Simulation summary

compound; space group; case; method; remark; result
Y2Pt4InGa (10-10) surface; P-3m1, no. 164; 3.8 Å slab; PBEsol; -; WF 3.74 eV
TaIr; Pmma; -; OFR2; -; density of states within about 0.4 eV of the Fermi energy 0.760 states/eV per atom
Co3NiSi8; P4/mmm, no. 123; iron dopant on a cobalt site (Fe_Co) (site 1 of 2), 1 in every 12 substituted; r²SCAN; -; "unit-cell parameter a 3.762 angstrom; c 10.67 angstrom; mean dopant–neighbour distance over the 8 closest atoms 2.293 angstrom; lattice volume change on a per-atom basis 0.102 %"
MnPt3Cu (001) surface; Cmcm, no. 63; 3.9 Å slab; HSE06; not the ground state; net magnetic moment μ 1.09 μB/atom
Ti3TaNb (110) surface; C2/m, no. 12; 6.4 Å slab; HSE06; -; WF 3.54 eV
Cs2ThI6; -; slab model of the (111) surface, ca. 14 Å thick, in the ordered crystal's own setting, outermost I sites occupied by Cl; HSE06; -; ionisation energy 6.24 eV
chalcopyrite-type CuPN2; -; iron dopant on a copper site (Fe_Cu), 1 in every 8 substituted; PBEsol; -; "total magnetic moment per cell 3 μB; maximum local spin moment 2.425 μB"
Ag2CuSbSe4 (100) surface; I-42m, no. 121; 14.3 Å slab; r2SCAN+SOC; -; density of states within about 0.2 eV of the Fermi energy 0.390 states/eV per atom
BaCuAs; P6_3/mmc, no. 194; neutral arsenic antisite on the copper site (As_Cu), pure-element reservoirs, 24-atom supercell; PET-MAD-S 1.6 (machine-learned potential); -; formation enthalpy 0.11 eV
Fe10Si; -; slab model of the (100) surface, approx. thickness 10 Å, Co instead of the outermost Fe; r²SCAN; -; WF 4.24 eV
MgHf2Pt4Zn; R-3m; -; r²SCAN; -; formation energy per atom -0.99 eV per atom
ZrRhAs (10-10) surface; P-62m, no. 189; 22.9 Å slab; HSE06; -; calculated energy gap 0.00 eV
SrCu2SiS4 (100) surface; I-42m, no. 121; 9.2 Å slab; r²SCAN; -; E_surf 0.43 J/m2
MoVC2 (10-10) surface; P-3m1, no. 164; 9.9 Å slab; PBEsol; -; density of states within about 0.2 eV of the Fermi energy 0.599 states/eV per atom
Tl2InTiCl6; R-3, no. 148; bromine dopant on a chlorine site (Br_Cl), 1 in every 18 substituted; HSE06; -; "calculated electronic gap between occupied and empty levels 2.595 eV; total magnetic moment per cell 3 μB; maximum local spin moment 0.873 μB"
La4CSe3 (110) surface; P2/c, no. 13; 10.7 Å slab; MS-PBEl; -; density of states within about 0.2 eV of the Fermi energy 0.381 states/eV per atom